DD-PBE0 on HSE06 geometries predicts that Zr substituting for Hf paired with a missing O atom in baddeleyite-type hafnium oxide (charge -1, spin 1/2, on the O site with 4 Hf at a mean 2.20 Å, about C1 symmetry, nucleus: Hf with 6 O at 2.05 to 2.25 Å, 3.36 Å from the atom with the most spin) has a site spin magnetisation (Voronoi-cell integration) of 0.070 electrons. PBEsol on HSE06 geometries gives Al on Ti's site next to interstitial H in rutile TiO2 (P42/mnm) (charge -1, spin 1/2, about C1 symmetry, nucleus: Ti with 6 O at 1.97 to 2.04 Å, with the most spin) a site spin magnetisation (Voronoi-cell integration) of 0.381 electrons. r²SCAN on HSE06 geometries gives Ge substituting for Si paired with Hf substituting for Si in α-quartz silica (P3221, No. 154) (charge -1, spin 1/2, about C1 symmetry, nucleus: Si with 4 O at 1.59 to 1.64 Å, 3.08 Å from the atom with the most spin) (remark: a lower, rearranged state exists) a site spin magnetisation (Voronoi-cell integration) of 0.009 electrons. DD-PBE0 on HSE06 geometries predicts that Hg on Si's site in zinc-blende SiGe (F-43m) (an ordered alloy, charge +1, spin 3/2, about Td symmetry, nucleus: Ge with 3 Si at 2.38 Å and 1 Hg at 2.59 Å, 2.59 Å from the atom with the most spin, mean of 4 alike) (remark: the ground state is unsure; probably depends on the cell's size; sensitive to the k-mesh) has a site spin magnetisation (Voronoi-cell integration) of 0.207 electrons. DD-PBE0 on HSE06 geometries gives Mn substituting for Sn in rutile tin dioxide (P42/mnm, No. 136) (charge +1, spin 2, about C2v symmetry, nucleus: Sn with 6 O at 2.05 to 2.11 Å, 3.7 Å from the atom with the most spin, mean of 4 alike) a site spin magnetisation (Voronoi-cell integration) of 0.001 electrons. DD-PBE0 on HSE06 geometries gives Si on Ga's site next to a vacancy of Ga in zinc-blende GaP (F-43m) (charge +1, spin 3/2, about Cs symmetry, nucleus: P with 4 Ga at 2.36 to 2.37 Å, 6.7 Å from the atom with the most spin, mean of 2 alike) (remark: the ground state is unsure) a site spin magnetisation (Voronoi-cell integration) of 0.048 electrons. DD-PBE0 on HSE06 geometries gives Rh substituting for Al in α-alumina (charge +1, spin 1/2, about C1 symmetry, nucleus: Rh with 6 O at 1.94 to 1.98 Å, part of the defect and with the most spin) a site spin magnetisation (Voronoi-cell integration) of 0.761 electrons. PBEsol on HSE06 geometries gives Co substituting for Hf in ordered Hf0.5Zr0.5O2 (Pc, No. 7) (polar orthorhombic phase, Hf and Zr in alternate (001) planes, charge -1, spin 2, about C1 symmetry, nucleus: Zr with 7 O at 2.00 to 2.29 Å, 3.54 Å from the atom with the most spin) a site spin magnetisation (Voronoi-cell integration) of 0.010 electrons. r²SCAN on HSE06 geometries predicts that Au substituting for Si in 3C-silicon carbide (F-43m, No. 216) (3C polytype, charge +2, spin 1/2, about C3v symmetry, nucleus: C with 3 Si at 1.88 Å and 1 Au at 2.10 Å, with the most spin) has a site spin magnetisation (Voronoi-cell integration) of 0.346 electrons. HSE06 hybrid DFT predicts that Cr on Ge's site in diamond-cubic Ge (Fd-3m) (at the measured lattice, charge 0, spin 1, about Td symmetry, nucleus: Cr with 4 Ge at 2.47 to 2.48 Å, part of the defect and with the most spin) (remark: may be spin-contaminated) has a site spin magnetisation (Voronoi-cell integration) of 3.574 electrons, a PAW-sphere s spin population of the atom of 0.048 electrons, a p-projected spin magnetization within the atom's PAW sphere of -0.033 electrons and a d-orbital spin population in the atom's PAW sphere of 3.391 electrons. PBEsol on HSE06 geometries predicts that S on As's site next to interstitial H in zinc-blende GaAs (F-43m) (charge +1, spin 1/2, about C3v symmetry, nucleus: Ga with 1 H at 1.76 Å and 3 As at 2.42 Å, 3.36 Å from the atom with the most spin) (remark: this charge is never the stable one) has a site spin magnetisation (Voronoi-cell integration) of 0.145 electrons. HSE06 hybrid DFT gives La substituting for Hf paired with H at an interstitial site in zircon-type hafnium silicate (charge -1, spin 1/2, about C1 symmetry, nucleus: La with 8 O at 2.31 to 2.50 Å and 1 H at 2.62 Å, part of the defect, 2.62 Å from the atom with the most spin) (remark: this charge is never the stable one) a site spin magnetisation (Voronoi-cell integration) of -0.003 electrons, a p-projected spin magnetization within the atom's PAW sphere of -0.001 electrons and a d-orbital spin population in the atom's PAW sphere of -0.002 electrons. PBEsol on HSE06 geometries gives Cr substituting for La in hexagonal lanthanum oxide (charge 0, spin 3/2, about Cs symmetry, nucleus: La with 7 O at 2.37 to 2.77 Å, 3.89 Å from the atom with the most spin, mean of 2 alike) a site spin magnetisation (Voronoi-cell integration) of 0.010 electrons. r²SCAN on HSE06 geometries predicts that an O substitutional paired with an O substitutional in cubic diamond (carbon) (charge -1, spin 1/2, about Cs symmetry, nucleus: C with 4 C at 1.48 to 1.55 Å, 1.48 Å from the atom with the most spin, mean of 2 alike) has a site spin magnetisation (Voronoi-cell integration) of -0.008 electrons. DD-PBE0 on HSE06 geometries gives Co substituting for Zr in monoclinic zirconia (charge +2, spin 5/2, about C1 symmetry, nucleus: Co with 6 O at 1.73 to 2.18 Å, part of the defect and with the most spin) (remark: a lower, rearranged state exists; the ground state is unsure) a site spin magnetisation (Voronoi-cell integration) of 2.481 electrons. DD-PBE0 on HSE06 geometries gives Si on Ga's site next to Zn on Ga's site in β-Ga2O3 (C2/m) (charge +1, spin 1/2, on the Ga site with 4 O at a mean 1.84 Å and the Ga site with 4 O at a mean 1.84 Å, about C1 symmetry, nucleus: Si with 4 O at 1.63 to 1.66 Å, part of the defect, 4.72 Å from the atom with the most spin) a site spin magnetisation (Voronoi-cell integration) of 0.000 electrons.